Computed values

| compound | case | theory | remark | result |
|---|---|---|---|---|
| interstitial O near the interface of SiO<sub>2</sub> on Si<sub>0.75</sub>Ge<sub>0.25</sub>(001) strained to Si | 1.8 Å into the Si0.75Ge0.25 from interface 1, bonded to 2 Si at charge 0, bonded to 2 Si at charge -2 | HSE06 | one site in one model; one charge is only metastable; the defect moves or rebonds away from this site; its depth differs with its charge; this method missed its lab check | thermodynamic charge transition level ε(0/-2) referenced to the Si<sub>0.75</sub>Ge<sub>0.25</sub> valence band maximum 2.43 eV; E<sub>C</sub> − E<sub>t</sub> (0/-2, Si<sub>0.75</sub>Ge<sub>0.25</sub>) -1.52 eV; thermodynamic transition level ε(0/-2) relative to the valence band maximum of amorphous SiO<sub>2</sub> 6.21 eV; (0/-2) charge transition level below the CBM of amorphous SiO<sub>2</sub> 1.26 eV |
| silicon vacancy near the interface of HfO<sub>2</sub>/SiO<sub>2</sub> on Si<sub>0.75</sub>Ge<sub>0.25</sub>(001) coherently strained to Si | 4.5 Å into the Si0.75Ge0.25 from interface 4, the lower (001) face of Si0.75Ge0.25 against SiO2, at a site bonded to 1 Ge + 3 Si | TASK | one site in one model; includes a wider rearrangement of the stack; not converged with the cell's size; the same calculation in HSE06 missed its lab check | thermodynamic charge transition level ε(0/-1) referenced to the Si<sub>0.75</sub>Ge<sub>0.25</sub> valence band maximum 0.22 eV; thermodynamic charge transition level ε(-1/-2) referenced to the Si<sub>0.75</sub>Ge<sub>0.25</sub> valence band maximum 0.71 eV |